β-Si3N4, Hf_Si-Si_N, in its lowest form at each charge
functional: DD-r2SCAN
remark: not checked against measurements
relaxation volume of the defect with charge 0: 14.3 Å^3

bare W(100), one impact of a neutral 8 eV He atom, incident along the normal, on a line that passes 1.29 Å from W at the top and 1.64 Å from W at the top, slab at 0 K, depths below the host's highest atom, negative above it
functional: r2SCAN molecular dynamics
remark: one trajectory, not a mean
distance from the impinging particle to its closest neighbor after 0.7 fs of simulation time: 3.52 Å
distance from the impinging particle to its closest neighbor after 4 fs of simulation time: 2.92 Å
distance from the impinging particle to its closest neighbor after 7.4 fs of simulation time: 2.36 Å
distance from the impinging particle to its closest neighbor after 10.9 fs of simulation time: 1.85 Å
distance from the impinging particle to its closest neighbor after 14.9 fs of simulation time: 1.49 Å
distance from the impinging particle to its closest neighbor after 20.6 fs of simulation time: 1.55 Å